{"compound": "LaPaAl8C8", "space_group": "P-1", "method": "r2SCAN", "cell volume per atom [Å3/atom]": 12}
{"compound": "GeMoO4", "space_group": "Cmmm", "method": "r2SCAN+U", "cell volume per atom [Å3/atom]": 10}
{"compound": "Fe5Pt4", "space_group": "I4/mmm", "method": "r2SCAN", "cell volume per atom [Å3/atom]": 14}
{"compound": "BaHfTe3", "space_group": "Cmcm", "method": "r2SCAN", "cell volume per atom [Å3/atom]": 34}
{"compound": "Sr3AlO4F", "space_group": "I4/mcm", "method": "r2SCAN", "cell volume per atom [Å3/atom]": 14}
{"compound": "La4N3F", "space_group": "Cmmm", "method": "r2SCAN", "cell volume per atom [Å3/atom]": 18}
{"compound": "Y2ThIr9", "space_group": "R-3m", "method": "r2SCAN", "cell volume per atom [Å3/atom]": 18}
{"compound": "Y2C3Te", "space_group": "C2/m", "method": "r2SCAN+rVV10", "cell volume per atom [Å3/atom]": 23}